{"compound": "W(110) (clean surface)", "system": "surface W atom (bonded to H and 10 W, and to 2 C of the adsorbate; 0.1 Å above the adsorbate-free surface's top heavy atom) beside intact adsorbed (2,4-dimethylpentadienyl)(ethylcyclopentadienyl)ruthenium, 0.88 nm⁻² coverage", "method": "r2SCAN+rVV10", "remark": "partly dissociated, with a bond stretched by over 18%", "bond length W-H [Å]": 2.09, "shortest bond length W-W [Å]": 2.73, "longest bond length W-W [Å]": 3.17, "shortest bond length W-C (to the adsorbate) [Å]": 2.39, "longest bond length W-C (to the adsorbate) [Å]": 2.52}